1. BaCaFeSe3 (Cmcm, #63): r2SCAN+rVV10 b-axis electron effective mass 4.0 m₀, electron effective mass along a 6.8 m₀, me* along c 20 m₀
2. C21H15FO2S (P2_1, #4): r2SCAN+rVV10 electron effective mass at 15° from the normal to the bc plane 8.6 m₀, b-axis electron effective mass 8.7 m₀, electron mass 15° off the c-axis 16 m₀
3. Br8Ge2KY (P-1, #2): r2SCAN+rVV10 electron m* at 3° relative to [1−10] 0.54 m₀, electron m* at 7° relative to [11−1] 0.90 m₀, electron m* at 8° relative to [111] 4.1 m₀
4. Ba3Cl2O5Yb2 (I4/mmm, #139): r2SCAN in-plane (ab) electron effective mass 23 m₀
5. LuPaO4 (P4/mmm): r2SCAN in-plane (ab) electron effective mass 1.7 m₀, me* along c 1.3 m₀
6. C8H16N2O6Zn (P2_1/c, #14): r2SCAN+rVV10 electron mass 11° off the c-axis 4.3 m₀, b-axis electron effective mass 6.2 m₀, electron effective mass at 11° from the normal to the bc plane 6.8 m₀
7. O12S3Y2 (Pbcn, #60): r2SCAN electron effective mass along a 2.3 m₀, me* along c 7.3 m₀, b-axis electron effective mass 8.3 m₀
8. C3H12F3N (Pnma, #62): r2SCAN+rVV10 b-axis electron effective mass 0.92 m₀, me* along c 0.97 m₀, electron effective mass along a 1.6 m₀
9. GaNa3P2 (Ibam, #72): r2SCAN me* along c 0.51 m₀, electron effective mass along a 0.59 m₀, b-axis electron effective mass 0.66 m₀
10. CaAgCl4 (I41md): r2SCAN+rVV10 in-plane (ab) electron effective mass 5.2 m₀, me* along c 5.4 m₀
11. F8RbTc (P4/nmm, #129): r2SCAN me* along c 3.6 m₀
12. DyI3O9 (P2_1/c, #14): r2SCAN electron m* at 4° relative to the a axis 1.2 m₀, b-axis electron effective mass 2.5 m₀, conduction-band effective mass at 4° from the normal to the (001) plane 6.2 m₀
13. CoNa5O4 (Pbca, #61): r2SCAN+U electron effective mass along a 17 m₀
14. Mn2O12S3 (C2/c, #15): r2SCAN+U electron effective mass at 14° from the normal to the bc plane 0.76 m₀, b-axis electron effective mass 3.5 m₀, electron mass 14° off the c-axis 15 m₀
15. Br6CuKTl (P1, #1): r2SCAN+rVV10 electron m* at 19° relative to [1−1−1] 5.6 m₀, [111]-direction electron mass 10 m₀
16. Ac2Ca3N6Pu (C2/m, #12): r2SCAN b-axis electron effective mass 3.4 m₀, electron effective mass along a 6.7 m₀
17. Cl4CrIn (C2/c, #15): r2SCAN+U+rVV10 electron effective mass at 7° from the normal to the bc plane 1.9 m₀, b-axis electron effective mass 2.0 m₀, electron mass 7° off the c-axis 4.4 m₀
18. Cl7SeV3 (Cm, #8): r2SCAN+U+rVV10 me* along c 3.8 m₀
19. C12H10HgSe2 (P2_1/c, #14): r2SCAN+rVV10 b-axis electron effective mass 1.3 m₀, me* along c 2.7 m₀, me* (⊥ bc) 23 m₀
20. BrC2N2NiRb (I4/mmm, #139): r2SCAN in-plane (ab) electron effective mass 26 m₀, me* along c 2.4 m₀
21. F6Hg2Sn (P-1, #2): r2SCAN+rVV10 me* at 10° from b 0.30 m₀, electron m* at 11° relative to [10−1] 0.79 m₀, electron m* at 22° relative to [1−11] 1.4 m₀
22. Al2Br8InTl (R-3, #148): r2SCAN+rVV10 in-plane (ab) electron effective mass 1.2 m₀, me* along c 1.0 m₀
23. BaSiF6 (R-3m): r2SCAN in-plane (ab) electron effective mass 0.50 m₀, me* along c 0.53 m₀
24. AgCl6IV (P1, #1): r2SCAN+rVV10 electron m* at 18° relative to [11−1] 7.0 m₀, electron m* at 22° relative to [1−11] 10 m₀
25. PbGaCl3 (C2/m): r2SCAN+rVV10 b-axis electron effective mass 0.43 m₀, electron m* at 15° relative to the a axis 0.72 m₀, conduction-band effective mass at 15° from the normal to the (001) plane 2.6 m₀
26. ClCs5F4 (C2/m, #12): r2SCAN+rVV10 electron m* at 17° relative to [101] 0.46 m₀, b-axis electron effective mass 0.48 m₀, [10−1]-direction electron mass 0.50 m₀
27. FGaTe (Pnnm, #58): r2SCAN+rVV10 me* along c 0.18 m₀, electron effective mass along a 0.81 m₀, b-axis electron effective mass 2.4 m₀
28. AgCl5Cs6 (C2/m, #12): r2SCAN+rVV10 [101]-direction electron mass 1.3 m₀, b-axis electron effective mass 1.3 m₀, [10−1]-direction electron mass 1.7 m₀
29. IrNa2O6Te (R3, #146): r2SCAN in-plane (ab) electron effective mass 7.4 m₀
30. C16H20N8O8Zn (P-1, #2): r2SCAN+rVV10 electron m* at 18° relative to [011] 4.5 m₀, electron effective mass at 16° from the normal to the bc plane 5.6 m₀, electron m* at 15° relative to [1−11] 11 m₀
31. C10H10Cl2N2O (P-1, #2): r2SCAN+rVV10 electron m* at 12° relative to [11−1] 2.0 m₀, electron m* at 18° relative to the a axis 3.7 m₀
32. Tl2TiI2Cl4 (I4/mmm): r2SCAN+rVV10 in-plane (ab) electron effective mass 4.4 m₀, me* along c 1.5 m₀